RbLaO2 (P63/mmc) was studied in r²SCAN, where its E(VB) − E(VB−1) equals 0.00 eV.
Rb2CdZn2Se4 (C2/m) was studied in r2SCAN+rVV10, where its E(VB) − E(VB−1) equals 0.47 eV.
Within r²SCAN, Na3TbHo2S6 (C2/m) is found to have an E(VB) − E(VB−1) of 0.00 eV.
Within r²SCAN, BiCuO2 (C2/m) is found to have an E(VB) − E(VB−1) of 0.03 eV.